Calculated properties

compound	space group	method	formation energy [eV/atom]
Ni$_5$GaB$_2$	#71	r²SCAN	-0.27
YAgIn$_6$	#65	r²SCAN	-0.20
Ru(Se2O5)(SeO4)	Cc	r²SCAN	-0.71
Ba$_2$Cu$_5$Zn$_5$	#47	r²SCAN	-0.08
Ca2AlTiO5	Cc	r²SCAN+U	-3.32
Fe$_2$Co$_3$Pt$_3$	#47	r²SCAN	-0.22
BaW4O12	Im-3m	r²SCAN+U	-2.32
LaPdPt$_3$B	#191	r²SCAN	-0.87
La$_{14}$ScSn	#123	r²SCAN	-0.11
AgBiMoO$_5$	#15	r²SCAN	-1.41
Ba$_2$HgO$_2$Br$_2$	#12	r²SCAN+rVV10	-2.22
C16H15NOS	Cc	r²SCAN+rVV10	-0.07